Calculations on Mn substituting for Co at the coincidence interface of Si-terminated CoSi2(111) with N-terminated wurtzite AlN(000-1) (solute coverage 1 atom per 1.10 nm², 9:13 coincidence cell, 13.9° rotation, AlN strained 0.7% and 0.7%) with PBEsol (remark: not checked against measurements; an idealized interface, with no sites tried inside the AlN) yield a segregation energy at the most stable site, relative to a substitutional site in bulk CoSi$_2$ (negative = favorable segregation) of -1.07 eV.
Calculations on Ta substituting for Si at the coincidence interface of Si-terminated CoSi2(111) with Ta-terminated WC-type TaN(0001) (solute coverage 1 atom per 0.86 nm², 7:12 coincidence cell, 10.9° rotation, TaN strained -2.2% and -2.2%) with PBEsol (remark: not checked against measurements; an idealized interface, with no sites tried inside the TaN) yield a segregation energy at the most stable site, relative to a substitutional site in bulk CoSi$_2$ (negative = favorable segregation) of -0.57 eV.